Calculated properties

* LiAgCdSnSe4 (No. 82), temperature: 300: r²SCAN lattice thermal conductivity in its best direction at 300 K by the Boltzmann equation in r2SCAN 1.48 W/(m K), mean lattice thermal conductivity with one isotope of each element at 300 K by the Boltzmann equation in r2SCAN 1.40 W/(m K), share of the heat-carrying phonons' scattering that is by four-phonon collisions in r2SCAN at 300 K 32 %, free path beyond which half of the heat is carried at 300 K by the Boltzmann equation in r2SCAN 48.4 nm, lattice thermal conductivity along a at 300 K by the Boltzmann equation in r2SCAN 1.34 W/(m K), lattice thermal conductivity along b at 300 K by the Boltzmann equation in r2SCAN 1.34 W/(m K)
* Sr2Ga2O5 (Ima2): r²SCAN energy of formation -2.6 eV per atom
* Li2W4O8I3Br7 (No. 2): r2SCAN+rVV10 net moment 0.0 μB per atom
* CrVO2(OH)2 (No. 6), (001) facet: r2SCAN+rVV10 (remark: may be polar) surface energy 0.7 J/m²
* MnSiTeO6 (No. 149), temperature: 300: Boltzmann equation in PET-OMat, on a structure that the potential relaxed and DFT didn't share of the lattice thermal conductivity that is tunnelling between modes at 300 K by the Boltzmann equation in a learned potential 2.04 %, share of the heat-carrying phonons' scattering that is by four-phonon collisions at 300 K by the Boltzmann equation in a learned potential 5.3 %, free path beyond which half of the heat is carried at 300 K by the Boltzmann equation in a learned potential 37.1 nm, lattice thermal conductivity along a at 300 K by the Boltzmann equation in a learned potential 10.66 W/(m K), lattice thermal conductivity along b at 300 K by the Boltzmann equation in a learned potential 10.66 W/(m K), lattice thermal conductivity along c at 300 K by the Boltzmann equation in a learned potential 5.23 W/(m K)
* HfO(SeO3) (No. 62): r2SCAN+D4 energy of formation -2.3 eV per atom
* marcasite-type RuTe2 (Pnnm), temperature: 600, bands: hse06, carriers: electrons, doping: 19: r2SCAN's bands fitted to HSE06's (with spin-orbit coupling) band gap of the bands used, in HSE06 with spin-orbit coupling 0.97 eV
* Cu3GeS4 (No. 121): Meep, on r2SCAN+rVV10 wire-grid extinction ratio at 193 nm 32.1 dB, wire-grid transmittance at 193 nm 26 %
* KNaCu6S4 (Cm): DD-r2SCANH with spin-orbit coupling calculated band gap 1.4 eV
* Mg3FeO4 (magnesium iron oxide) (No. 221): r2SCAN+U energy of formation -2.6 eV per atom
* ZnInAlGeSb4 (No. 82), (103) facet: r²SCAN surface energy 0.6 J/m²
* LaAlN2 (lanthanum aluminum nitride) (No. 19): r²SCAN volume 14 Å³ per atom